Simulation summary

r2SCAN predicts that BaHg$_{2}$(AsO$_{4}$)$_{2}$ in P$\bar{1}$, No. 2 has a G-modulus of 19 GPa and a Young's modulus E of 50 GPa.
r²SCAN+rVV10 predicts that InGaGe$_{2}$Te in I$\bar{4}$m2, No. 119 has a G-modulus of 29 GPa and a Young's modulus E of 74 GPa.
r2SCAN gives Th$_{4}$Ir$_{7}$Cu in R$\bar{3}$m, No. 166 a G-modulus of 74 GPa and a Young's modulus E of 197 GPa.
r2SCAN predicts that Ti$_{2}$VMoB$_{8}$ in R3m, No. 160 has a G-modulus of 255 GPa and a Young's modulus E of 584 GPa.
r2SCAN predicts that Y$_{2}$ScZrO$_{5}$N in P1, No. 1 has a G-modulus of 77 GPa and a Young's modulus E of 200 GPa.
r²SCAN+U gives Zn8Fe2O11 in P2 a G-modulus of 45 GPa and a Young's modulus E of 121 GPa.
r²SCAN+rVV10 predicts that MgB4O6F2 in P41212 has a G-modulus of 67 GPa and a Young's modulus E of 164 GPa.
r2SCAN gives Lu$_{3}$Fe$_{2}$Si$_{3}$ in Cmcm, No. 63 a G-modulus of 82.5 GPa and a Young's modulus E of 195 GPa.
r2SCAN predicts that BaCo$_{8}$RuSi$_{4}$ in I4/mcm, No. 140 has a G-modulus of 62 GPa and a Young's modulus E of 166 GPa.
r2SCAN gives Y6Fe2Ga in Immm a G-modulus of 29 GPa and a Young's modulus E of 74 GPa.
r²SCAN+rVV10 predicts that Au$_{2}$Sn$_{3}$S$_{4}$ in R$\bar{3}$m, No. 166 has a G-modulus of 17 GPa and a Young's modulus E of 47 GPa.
r²SCAN+rVV10 gives Mg$_{2}$SiO$_{3}$(OH)$_{2}$ in P31m, No. 157 a G-modulus of 36 GPa and a Young's modulus E of 95 GPa.